DFT results

compound  space group  system  method  result
HfNb3WC5  R3m  -  OFR2  N(E) within ~0.4 eV of E_F 0.332 states/eV per atom
Zr3AlC2 MAX phase  -  O incorporated on the C sublattice, substitution level 1/12  HSE06 hybrid DFT  N(E) within ~0.4 eV of E_F 0.229 states/eV per atom
Ti2MnFeRh2Al2  P-4m2  -  r2SCAN+rVV10  N(E) within ~0.4 eV of E_F 0.441 states/eV per atom; spin polarization P close to the Fermi level -79.40 %; maximum local spin moment 1.498 Bohr magnetons
MgYZn4  P6/mmm  -  MS-PBEl  N(E) within ~0.4 eV of E_F 0.459 states/eV per atom
LaIrPdAs2  P4/nmm  -  vdW-DF2  N(E) within ~0.4 eV of E_F 0.462 states/eV per atom
Cs2NaVI6  P-3m1  neutral interstitial Ar atom, supercell size: 30 atoms  GGA-PBEsol  N(E) within ~0.4 eV of E_F 0.392 states/eV per atom; spin polarization P close to the Fermi level 98.76 %; total spin moment m_s of the cell 6 Bohr magnetons; maximum local spin moment 1.986 Bohr magnetons
YNi4Zn8  C2/m  neutral C interstitial, 26-atom cell  HSE06 hybrid DFT  N(E) within ~0.4 eV of E_F 0.341 states/eV per atom
Fe14CoPt  Pm-3m  -  GAM  N(E) within ~0.4 eV of E_F 0.700 states/eV per atom; spin polarization P close to the Fermi level -62.08 %; maximum local spin moment 2.786 Bohr magnetons
NbCo4Ni  F-43m  neutral Nb on the Co site, supercell size: 24 atoms  r2SCAN meta-GGA  N(E) within ~0.4 eV of E_F 0.965 states/eV per atom; spin polarization P close to the Fermi level -49.34 %; total spin moment m_s of the cell 21.68 Bohr magnetons; maximum local spin moment 1.826 Bohr magnetons
Ru2CuAl3  P4/nmm  -  r2SCAN meta-GGA  N(E) within ~0.4 eV of E_F 0.306 states/eV per atom
Ir3NiSi2  Pmc21  Ge incorporated on the Si sublattice (next to 9 Ir and 1 Ni), substitution level 1/8  r2SCAN+rVV10+SOC  N(E) within ~0.4 eV of E_F 0.555 states/eV per atom
Ir27AuRh4  Cmmm  -  DFT-LDA  N(E) within ~0.4 eV of E_F 1.014 states/eV per atom